Calculated properties

Compound; Space group; Case; Method; Remark; Result
pyrite-type tin dioxide; No. 205; applied [110]–[001] shear of +1.5%; r2SCAN; -; "energy relative to the unstrained cell 0.950 meV/atom; shear stress 1.833 GPa"
monoclinic Pt2SnHfSe8; No. 10; uniaxial strain ε = -1.2% along [100]; LDA; -; "energy relative to the unstrained cell 0.839 meV/atom; uniaxial stress, positive in tension -1.002 GPa"
rhombohedral Ba4N2HI; No. 166; +2.25% strain along the [0001] axis, no transverse cell relaxation; PBEsol; -; "energy relative to the unstrained cell 2.609 meV/atom; uniaxial stress, positive in tension 1.381 GPa"
eta-Sn4Au; No. 68; uniaxial strain ε = +1.6% along [100]; r2SCAN; doubtful; energy relative to the unstrained cell 1.460 meV/atom
wurtzite cadmium sulfide; No. 186; applied [0001]–[1-100] shear of +2.25%; vdW-DF-cx; -; "energy relative to the unstrained cell 0.505 meV/atom; shear stress 0.301 GPa"
BaTa2O6; P-31m; +1.6% biaxial strain in the (0001) plane; PET-OMat-S (machine-learned potential); -; "energy relative to the unstrained cell 6.815 meV/atom; mean in-plane stress, positive in tension 4.237 GPa"
tetragonal GaCd2AgTe4; No. 121; +1% (001) biaxial strain; PET-OMAD-S (machine-learned potential); -; "energy relative to the unstrained cell 0.896 meV/atom; mean in-plane stress, positive in tension 0.434 GPa"
tetragonal AuPt5; No. 123; -2.4% (001) biaxial strain; r²SCAN+SOC; doubtful; energy relative to the unstrained cell 13.74 meV/atom
cubic barium fluoride; No. 225; +0.8% (110) biaxial strain; PBEsol; -; "energy relative to the unstrained cell 0.737 meV/atom; mean in-plane stress, positive in tension 0.776 GPa"
tetragonal Cs2GeCl5I; No. 107; -0.75% (110) biaxial strain; BEEF-vdW; -; "energy relative to the unstrained cell 0.291 meV/atom; mean in-plane stress, positive in tension -0.118 GPa"
monoclinic Zn2CdTe3; No. 9; -1.5% (001) biaxial strain; r2SCAN; -; "energy relative to the unstrained cell 4.117 meV/atom; mean in-plane stress, positive in tension -1.465 GPa"
cubic GaCo2Ge; No. 225; +1.5% (001) biaxial strain; MACE-MPA-0 (machine-learned potential); -; "energy relative to the unstrained cell 2.680 meV/atom; mean in-plane stress, positive in tension 2.474 GPa"
alpha-quartz SiO2; P3221; +1% biaxial strain in the (0001) plane; PBEsol; -; "energy relative to the unstrained cell 0.628 meV/atom; mean in-plane stress, positive in tension 0.757 GPa"
rhombohedral Zn3Hg2S2Te3; No. 160; +0.5% (10-10) biaxial strain; r²SCAN+rVV10; -; "energy relative to the unstrained cell 0.327 meV/atom; mean in-plane stress, positive in tension 0.403 GPa"
2H-YCuO2; P63/mmc; +1% biaxial strain in the (0001) plane, other dimensions held; PBEsol; -; "energy relative to the unstrained cell 2.377 meV/atom; mean in-plane stress, positive in tension 2.478 GPa"
corundum-type vanadium sesquioxide; No. 167; -2.4% (10-10) biaxial strain; PET-OMat-S (machine-learned potential); -; "energy relative to the unstrained cell 10.72 meV/atom; mean in-plane stress, positive in tension -6.776 GPa"